First-principles data

1. W2SSe3 in P3m1, neutral Se-on-S antisite, 24-atom cell: PBE+D3(BJ) avg. 1NN radial relaxation around the defect (+ outward, − inward) 0.027 Å, maximum atomic displacement in the host lattice 0.027 Å
2. HgZn2SeTe2 in Cm, No. 8, neutral Se-on-Hg antisite (Se(Hg)), biaxially strained by +4.5% in the (10-10) plane (ordered-cell indices), supercell of 24 atoms: DFT-PBEsol avg. 1NN radial relaxation around the defect (+ outward, − inward) -0.003 Å, maximum atomic displacement in the host lattice 0.264 Å
3. barium hafnium iron silicide BaHfFe2Si2 in P4mm, No. 99, neutral Hf monovacancy (V(Hf)), 24 atoms per supercell: DFT-PBE avg. 1NN radial relaxation around the defect (+ outward, − inward) -0.019 Å, maximum atomic displacement in the host lattice 0.089 Å
4. CoAuSi2 in Pmn21, neutral Si-on-Au antisite, 32-atom cell: DFT-PBEsol avg. 1NN radial relaxation around the defect (+ outward, − inward) -0.101 Å, maximum atomic displacement in the host lattice 0.339 Å
5. cadmium mercury zinc sulfide CdHgZnS3 in P3m1, No. 156, neutral S monovacancy (V(S)) (next to 3 Cd and 1 Hg), biaxially strained by +2% in the (0001) plane (ordered-cell indices), supercell of 24 atoms: DFT-PBE avg. 1NN radial relaxation around the defect (+ outward, − inward) -0.219 Å, maximum atomic displacement in the host lattice 1.529 Å
6. Bi2Sb2SeTe5 in Cm, No. 8, neutral Sb monovacancy (V(Sb)) (next to 3 Se and 3 Te), 30 atoms per supercell: PBE+D3(BJ) avg. 1NN radial relaxation around the defect (+ outward, − inward) 0.061 Å, maximum atomic displacement in the host lattice 0.188 Å
7. tantalum tungsten silicide TaWSi4 in C2/m, No. 12, neutral Si monovacancy (V(Si)) (next to 5 Si, 2 Ta and 3 W), 36 atoms per supercell: DFT-PBE avg. 1NN radial relaxation around the defect (+ outward, − inward) -0.025 Å, maximum atomic displacement in the host lattice 0.127 Å
8. gadolinium indium nitride GdInN2 in R-3m, No. 166, neutral Gd-on-In antisite (Gd(In)), 28 atoms per supercell: DFT-PBE avg. 1NN radial relaxation around the defect (+ outward, − inward) 0.018 Å, maximum atomic displacement in the host lattice 0.057 Å